DFT results

Crystal, Space group, System, Functional, Result
HfSi, "Cmmm, no. 65", -, LDA, minimum optical phonon frequency ω_min at the Γ point (imaginary modes negative) 92.94 cm-1
BaCaSn2O6, "Amm2, no. 38", cell parameters taken from BaCaTi2O6, r²SCAN, minimum optical phonon frequency ω_min at the Γ point (imaginary modes negative) -66.86 cm-1; average high-frequency dielectric constant 3.876; orientationally averaged refractive index in the long-wavelength limit 1.969
SrCaSn2O6, "P4/mmm, no. 123", -, SevenNet-l3i5 (machine-learned potential), minimum optical phonon frequency ω_min at the Γ point (imaginary modes negative) -201.2 cm-1
ZrSnS4, -, "2D form, +2.4% in-plane uniaxial strain perpendicular to the shortest lattice vector, other dimensions fixed", r²SCAN, theoretical bandgap 0.6 eV